clean (0001) facet of α-Al$_{2}$O$_{3}$, etch step (*F)2(*O)3AlF → the surface without it + AlF3(g) (AlF3 leaving; once the site has reacted with 3 HF), 1.37 nm² cell
functional: RPBE//r2SCAN+rVV10
remark: not checked against measurements; it's only for a move to another site; the saddle may be that of another motion
forward activation energy: 3.53 eV

wurtzite ZnO in P63mc, C on O's site, charge 0, Cs symmetry
functional: r2SCAN
mean C–Zn distance over 4 neighbors of the defect C atom in a 72-site cell with one k-point: 1.997 Å
net integrated spin magnetization: 2 Bohr magnetons

amorphous Si3N4 with 4.3 NH2 and 4.3 NH per nm², reaction NH2* + BuCCH → C6H9* + NH3 (BuCCH = 1-hexyne), 1.16 nm² cell, gas at 10 Pa
functional: transition-state theory on optB88-vdW//r2SCAN+rVV10
remark: r2SCAN+rVV10 missed its lab check on sticking probabilities; its edge-sharing tetrahedra may be unusually reactive; one patch of a glass that a learned potential made; the slab has a lower form; with estimated vibrations
base-10 logarithm of the per-site net rate in s⁻¹ at 150 °C, assuming no competing reactions: -14.3
base-10 logarithm of the per-site net rate in s⁻¹ at 250 °C, assuming no competing reactions: -11.8
base-10 logarithm of the per-site net rate in s⁻¹ at 350 °C, assuming no competing reactions: -10.0
base-10 logarithm of the per-site net rate in s⁻¹ at 450 °C, assuming no competing reactions: -8.7

β-phase Ga$_{2}$O$_{3}$ (010) facet with a hydroxyl layer of 5.8 terminally bound and 5.8 bridge-bonded OH per nm², surface Ga atom (bonded to 5 O; 1.9 Å below the surface's top heavy atom; one of 4 alike)
functional: PBEsol ΔSCF on r2SCAN+rVV10 geometries
remark: its lab check passed, but had no case like this; its calibration, in a metal, may not carry over
Ga 2p3/2 core-electron binding energy (CEBE) relative to vacuum after calibration to a single measured line: 1122.35 eV

zinc-blende GaP in F$\bar{4}$3m, Ga$_\text{i}$ center, charge +2, spin 1/2, about Td symmetry, nucleus: Ga with 4 P at 2.41 Å and 6 Ga at 2.87 Å, part of the defect and with the most spin
functional: r2SCAN on HSE06 geometries
integrated spin magnetization in the atom's Voronoi volume: 0.216 electrons

formation of [In(C$_{2}$H$_{3}$N$_{3}$)(H$_{2}$O)$_{5}$]³⁺ from [In(H$_{2}$O)$_{6}$]³⁺ and C$_{2}$H$_{3}$N$_{3}$ in water with loss of H$_{2}$O, ligand, in any protonation state: 1,2,4-triazole
functional: LC-ωPBE-D3(BJ)/SMD//B3LYP-D4 with no outer waters
remark: the same calculation in ωB97M-V/SMD missed its lab check; the method's mean absolute error on like measurements is 8.8 log units
log₁₀ K$_{bind}$ (25 °C): 2.5

O atom transfer from adsorbed HCO to the Al-terminated Al$_{3}$Ti(110) surface, leaving CH*
functional: harmonic transition-state theory on optB88-vdW//rev-vdW-DF2
remark: the same calculation in rev-vdW-DF2 missed its lab check on barriers
base-10 logarithm of the forward reaction rate constant in s⁻¹ at 200 °C: 12.2
base-10 logarithm of the forward reaction rate constant in s⁻¹ at 300 °C: 12.4
base-10 logarithm of the forward reaction rate constant in s⁻¹ at 400 °C: 12.5
log10 k$_{b}$ (s⁻¹ per site, unit coverages) at 300 °C: -6.0

tetragonal ScCu$_{2}$Si$_{2}$ in I4/mmm
functional: HSE06
remark: not checked against measurements
ballistic conductance per unit area across the (001) plane: 0.385 ×10¹⁵ S/m²
ballistic conductance per unit area across the (100) plane: 0.416 ×10¹⁵ S/m²
ballistic conductance per unit area across the (110) plane: 0.403 ×10¹⁵ S/m²
ballistic conductance per unit area across the (101) plane: 0.414 ×10¹⁵ S/m²
ballistic conductance per unit area across the (111) plane: 0.401 ×10¹⁵ S/m²
orientation-averaged ballistic conductance per unit area: 0.407 ×10¹⁵ S/m²

wurtzite GaN with Li on 2.08% of the cation sites and Zr on 4.17% of the cation sites, stress-free, one quasi-random Ga45Zr2LiN48 cell
functional: r2SCAN+rVV10
calculated density: 6.030 g/cc
effective polar phonon frequency normal to the c axis: 547 cm-1
effective polar optical phonon frequency parallel to the c axis: 512 cm-1

the reaction CH3NH* → CH3* + NH* on Si-terminated C54-TiSi2(111)
functional: optB88-vdW//rev-vdW-DF2
remark: the same calculation in rev-vdW-DF2 missed its lab check
barrier height from the adsorbed reactant to the transition state: 1.81 eV

antiparallel bilayer of boron phosphide on WS2 in AbA Cb stacking, sites lettered from the bottom, anions in capitals, strained to a common lattice
functional: optB86b-vdW
remark: not checked against measurements
vacuum-aligned VBM (upper-side vacuum): -5.267 eV
CBM energy referenced to the top-surface vacuum level: -4.379 eV

an isolated pair of neutral Br and Pt atoms, lowest electronic state found, relative to the separate atoms
functional: scalar-relativistic MP2
remark: not checked against measurements; lacks spin-orbit coupling, which matters here
interatomic potential at 1.1 Å: 135.7 eV
interatomic potential at 1.2 Å: 83.60 eV
interatomic potential at 1.3 Å: 51.15 eV
interatomic potential at 1.4 Å: 30.63 eV
interatomic potential at 1.5 Å: 17.54 eV
interatomic potential at 1.6 Å: 9.191 eV